Simulation summary

| compound | symmetry | system | theory | remark | result |
|---|---|---|---|---|---|
| α-cristobalite SiO2(101) with a single-silanol density of 4.9 nm⁻² | - | reaction O-H* + Al(acac)3 → O-Al(acac)2* + Hacac (first ligand exchange), 1.63 nm² cell | HSE06-D3(BJ)//r²SCAN+rVV10 | - | calculated E_gap (thin slab, incl. surface states, before reaction) 7.75 eV; E_HOMO − E_vac of the slab before the reaction step -9.20 eV; E_LUMO − E_vac of the slab before reaction -1.44 eV; calculated thin-slab band gap with surface states for the product surface after any gaseous product has desorbed 4.29 eV; vacuum-referenced highest occupied level of the reacted slab once any volatile product has desorbed -6.41 eV; E_LUMO − E_vac of the slab after reaction, with any gaseous byproduct removed -2.12 eV |
| 3C-SiC (F-43m) with Be on 6.25% of the Si sites (3.0×10²¹ cm⁻³) | - | periodic array of neutral dopants, at the undoped r2SCAN lattice, site symmetry -43m, no spin-orbit coupling | LAK on r²SCAN geometries | not checked against measurements; another form is close in energy, and other methods may prefer it; one dopant per cell can't show mixed charge states | free holes per dopant 2 |
| tin | I41/amd | white-tin-type structure, in tension along [001], other stresses relaxed | DFT (PBEsol) | past the first instability in r2SCAN | true stress σ at a tensile strain of 17.5% 5.04 GPa; true stress σ at a tensile strain of 20% 4.88 GPa |
| Ga3AlP4 | P-43m | interstitial Mo, an ordered alloy | DFT (r2SCAN) | the spin is unsure; a lower state may be missing | number of unpaired electrons in the +2 charge state 2; number of unpaired electrons in the +1 charge state 1; number of unpaired electrons in the 0 charge state 0.0; on-site magnetic moment of Mo in the +2 charge state, integrated over the PAW sphere 1.36 μB; on-site magnetic moment of Mo in the +1 charge state, integrated over the PAW sphere 0.70 μB |